Computed values

compound, symmetry, system, functional, remark, ¹⁷⁷Hf isotropic hyperfine parameter a_iso [MHz], ¹⁷⁷Hf anisotropic hyperfine parameter b (A∥ = a + 2b) [MHz]
HfO2, Pca21, "carbon atom occupying an oxygen lattice site paired with a carbon atom occupying an oxygen lattice site, charge +1, spin 1/2, on the O site with 4 Hf at a mean 2.18 Å and the O site with 4 Hf at a mean 2.18 Å, about C1 symmetry, nucleus: Hf with 6 O at 1.97 to 2.48 Å and 2 C at 2.27 to 2.29 Å, 2.27 Å from the atom with the most spin", r2SCAN on HSE06 geometries, "hardly checked against measurements for such a metal; the electron may be partly the host's own; the orbital term is left out, and may be large; the isotropic part lacks core polarization", -22.3, 5.51